4H-SiC, Tc incorporated on the Si sublattice (TcSi), 4H polytype, charge 0, spin 1/2, on the quasi-cubic site of Si, about C1 symmetry, nucleus: Si with 4 C at 1.88 to 1.90 Å, 3.02 Å from the atom with the most spin
functional: HSE
remark: the isotropic part lacks core polarization
weakest principal silicon-29 hyperfine coupling: -45.3 MHz
median-magnitude eigenvalue of A(²⁹Si): -46.0 MHz
²⁹Si principal hyperfine coupling constant of largest magnitude: -56.1 MHz

diamond cubic Si, substitutional Zn neighboring a Cr interstitial defect (Zn$_{Si}$–Cr$_{i}$), charge 0, spin 2, about Cs symmetry, nucleus: Si with 4 Si at 2.33 to 2.41 Å and 1 Cr at 2.55 Å, 2.55 Å from the atom with the most spin
functional: HSE
remark: the isotropic part lacks core polarization
weakest principal silicon-29 hyperfine coupling: 8.49 MHz
median-magnitude eigenvalue of A(²⁹Si): 9.62 MHz
²⁹Si principal hyperfine coupling constant of largest magnitude: 11.2 MHz